Computed values

When the reaction WO(OH)Cl2* → WO2Cl2* + H* on Si-terminated tetragonal WSi2(112) is calculated with harmonic transition-state theory on RPBE//rev-vdW-DF2, the base-10 logarithm of the per-site reverse rate constant in s⁻¹ at 300 °C and unit coverages is -2.2.
When SiI3N(C(CH3)(NCH3))(CH3)* → SiI2N(C(CH3)(NCH3))(CH3)* + I* on the Ni-terminated δ-Ni2Si(100) surface (b < a < c) is calculated with harmonic transition-state theory on optB88-vdW//rev-vdW-DF2 (remark: the same calculation in rev-vdW-DF2 missed its lab check on barriers), the base-10 logarithm of the per-site reverse rate constant in s⁻¹ at 300 °C and unit coverages is -5.8 and the log10 of the reactive sticking coefficient at 300 °C is 0.0.
We ran harmonic transition-state theory on rev-vdW-DF2 on CH2CC(ads) → CHCC(ads) + H(ads) on Si-terminated NbSi2(10-12) (remark: this method missed its lab check on barriers; the surface itself rearranges) and found that its base-10 logarithm of the per-site reverse rate constant in s⁻¹ at 300 °C and unit coverages is 3.8.
When Cp–SiCl bond cleavage in adsorbed cyclo[CH(SiCl)CHCHCHCH] on Si-terminated tetragonal MoSi2(112) (both fragments adsorbed) is calculated with harmonic transition-state theory on optB88-vdW//rev-vdW-DF2 (remark: the same calculation in rev-vdW-DF2 missed its lab check on barriers; the surface itself rearranges; a lower minimum than the products' lies just after the saddle), the base-10 logarithm of the per-site reverse rate constant in s⁻¹ at 300 °C and unit coverages is 9.5.
When the reaction Al(hfac)I2* → AlI2* + hfac* on Al-terminated θ-CuAl2(001) (hfac: hexafluoroacetylacetonate) is calculated with harmonic transition-state theory on optB88-vdW//rev-vdW-DF2 (remark: the same calculation in rev-vdW-DF2 missed its lab check on barriers; the surface itself rearranges), the base-10 logarithm of the per-site reverse rate constant in s⁻¹ at 300 °C and unit coverages is 4.6.
When cyclo[CH(SiI3)CHCHCHCH]* ⟶ cyclo[CH(SiI2)CHCHCHCH]* + I* on TaSi2(10-12) with Si termination is calculated with harmonic transition-state theory on rev-vdW-DF2 (remark: this method missed its lab check on barriers; the surface itself rearranges), the base-10 logarithm of the per-site reverse rate constant in s⁻¹ at 300 °C and unit coverages is -8.4.
We ran harmonic transition-state theory on r2SCAN+rVV10//rev-vdW-DF2 on the fragmentation of surface-bound Mo(NH)(CO) into surface-bound Mo(NH) and CO on the (001) face of beta-Mo2N terminated by molybdenum and nitrogen (remark: the same calculation in rev-vdW-DF2 missed its lab check on barriers; the program warned about an electronic state; an earlier saddle may be higher) and found that its base-10 logarithm of the per-site reverse rate constant in s⁻¹ at 300 °C and unit coverages is 11.2.
When the reaction Ni(EtCp)* → Ni(cyclo[C(CHCH3)CHCHCHCH])* + H* on Si-terminated NiSi2(111) is calculated with harmonic transition-state theory on optB88-vdW//rev-vdW-DF2 (remark: the same calculation in rev-vdW-DF2 missed its lab check on barriers; a bond is so stretched that an adsorbate may be little more than its pieces), the base-10 logarithm of the per-site reverse rate constant in s⁻¹ at 300 °C and unit coverages is 4.9.
When the CH3CH(CH3)O + N2H4 → CH3CH(CH3)OH + NH2NH reaction with all species adsorbed on N/Ti-terminated TiN(100) is calculated with harmonic transition-state theory on optB88-vdW//rev-vdW-DF2 (remark: the same calculation in rev-vdW-DF2 missed its lab check on barriers), the base-10 logarithm of the per-site reverse rate constant in s⁻¹ at 300 °C and unit coverages is 13.1.
When the reaction MoOCl4* → MoOCl3* + Cl* on Si-terminated Mo5Si3(110) is calculated with harmonic transition-state theory on r2SCAN+rVV10//rev-vdW-DF2 (remark: the same calculation in rev-vdW-DF2 missed its lab check on barriers; a bond is so stretched that an adsorbate may be little more than its pieces; it probably has a faster way to split), the base-10 logarithm of the per-site reverse rate constant in s⁻¹ at 300 °C and unit coverages is 0.8.
When the reaction Ir(MeCp)(chd)* → Ir(chd)* + (MeCp)* on Ir(111) (chd: 1,3-cyclohexadiene) is calculated with harmonic transition-state theory on RPBE//rev-vdW-DF2 (remark: the path may rise further; only an estimate, as no saddle converged), the base-10 logarithm of the per-site reverse rate constant in s⁻¹ at 300 °C and unit coverages is -15.3 and the log10 of the reactive sticking coefficient at 300 °C is -19.1.
We ran harmonic transition-state theory on optB88-vdW//rev-vdW-DF2 on the reaction Al(CH3CH(CH2)CH3)3Cl* + ScCp2* → Sc(CH3CH(CH2)CH3)Cp2* + Al(CH3CH(CH2)CH3)2Cl* on Al/Sc-terminated Al3Sc(111) (remark: the same calculation in rev-vdW-DF2 missed its lab check on barriers; a pose with a barely broken bond is lower) and found that its base-10 logarithm of the per-site reverse rate constant in s⁻¹ at 300 °C and unit coverages is -0.3.
When NH_ads → H_ads + N_ads on CoSi2(111), Si-terminated is calculated with harmonic transition-state theory on RPBE//rev-vdW-DF2 (remark: the surface itself rearranges), the base-10 logarithm of the per-site reverse rate constant in s⁻¹ at 300 °C and unit coverages is 5.9.
When the reaction SiH4* + Cl* → SiH3* + HCl* on Si-terminated C54-TiSi2(111) precovered with 10.3 Cl per nm² (A = 1.36 nm²) is calculated with harmonic transition-state theory on r2SCAN+rVV10//rev-vdW-DF2 (remark: the same calculation in rev-vdW-DF2 missed its lab check on clean surfaces' barriers; the surface itself rearranges; the layer rearranges into a lower form than its reference; an adsorbed state may be short-lived; the layer has a lower arrangement that the search missed; the layer rearranges into a higher form than its reference, and a lower one may exist; may include a further rebuilding of the surface; a lower path may have been missed; only an estimate, as no saddle converged), the base-10 logarithm of the per-site reverse rate constant in s⁻¹ at 300 °C and unit coverages is -2.2.
We ran harmonic transition-state theory on RPBE//rev-vdW-DF2 on the reaction Hhfac* → hfac* + H* on Rh(111) (Hhfac: hexafluoroacetylacetone (enol), hfac: hexafluoroacetylacetonate) and found that its base-10 logarithm of the per-site reverse rate constant in s⁻¹ at 300 °C and unit coverages is 5.3 and its log10 of the reactive sticking coefficient at 300 °C is -14.2.
When splitting of Co(PF3)2* into Co(PF3)* + PF3* on the mixed cobalt/silicon-terminated CoSi(100) surface is calculated with harmonic transition-state theory on RPBE//rev-vdW-DF2 (remark: no saddle, as the path falls straight to the products), the base-10 logarithm of the per-site reverse rate constant in s⁻¹ at 300 °C and unit coverages is 11.5.
When Al(CH3)2Cl(ads) → Al(CH3)2(ads) + Cl(ads) on Al-terminated Al3Ti(110) is calculated with harmonic transition-state theory on optB88-vdW//rev-vdW-DF2 (remark: the same calculation in rev-vdW-DF2 missed its lab check on barriers; only an estimate, as no saddle converged), the base-10 logarithm of the per-site reverse rate constant in s⁻¹ at 300 °C and unit coverages is 12.1 and the log10 of the reactive sticking coefficient at 300 °C is 0.0.
When the reaction Si2H6* + Br* → SiH3SiH2* + HBr* on Si-terminated ZrSi2(021) (axes c < a < b) is calculated with harmonic transition-state theory on r2SCAN+rVV10//rev-vdW-DF2 (remark: the same calculation in rev-vdW-DF2 missed its lab check on barriers; probably too high; only an estimate, as no saddle converged), the base-10 logarithm of the per-site reverse rate constant in s⁻¹ at 300 °C and unit coverages is 11.4.
We ran harmonic transition-state theory on RPBE//rev-vdW-DF2 on the dissociation of adsorbed CH3CHO into adsorbed CH3CO and H on the Al/Co-terminated CoAl(110) surface and found that its base-10 logarithm of the per-site reverse rate constant in s⁻¹ at 300 °C and unit coverages is 6.7 and its log10 of the reactive sticking coefficient at 300 °C is -0.9.
We ran harmonic transition-state theory on r2SCAN+rVV10//rev-vdW-DF2 on *CH3OH + *O → *CH3O + *OH on Mo(111) (remark: the same calculation in rev-vdW-DF2 missed its lab check on barriers) and found that its base-10 logarithm of the per-site reverse rate constant in s⁻¹ at 300 °C and unit coverages is 7.7.
When the reaction Zn(C2H5)2* → Zn(C2H5)* + C2H5* on Ru(0001) is calculated with harmonic transition-state theory on RPBE//rev-vdW-DF2 (remark: it probably has a faster way to split; no saddle was found on the path; a reactant or product has no intact minimum), the base-10 logarithm of the per-site reverse rate constant in s⁻¹ at 300 °C and unit coverages is 2.0.
When the reaction Ru(chd)(CO)3* → Ru(chd)(CO)2* + CO* on Ru/Si-terminated CsCl-type RuSi(110) (chd: 1,3-cyclohexadiene) is calculated with harmonic transition-state theory on RPBE//rev-vdW-DF2 (remark: DFT didn't follow the whole path; the saddle is mainly another motion than the bond's breaking), the base-10 logarithm of the per-site reverse rate constant in s⁻¹ at 300 °C and unit coverages is -3.7 and the log10 of the reactive sticking coefficient at 300 °C is -14.2.
We ran harmonic transition-state theory on RPBE//rev-vdW-DF2 on the chain-breaking step C6* → CCCC* + C2* on the Ni/Si-terminated NiSi(111) slab (chain-C6: a chain of bare carbon atoms) (remark: the saddle has no imaginary mode on a rigid slab; the barrier may be too low, as DFT didn't follow the whole path) and found that its base-10 logarithm of the per-site reverse rate constant in s⁻¹ at 300 °C and unit coverages is 0.4.
We ran harmonic transition-state theory on rev-vdW-DF2 on the reaction AlH3I* → AlH3* + I* on Al-terminated γ-TiAl(110) (remark: this method missed its lab check on barriers) and found that its base-10 logarithm of the per-site reverse rate constant in s⁻¹ at 300 °C and unit coverages is 11.8.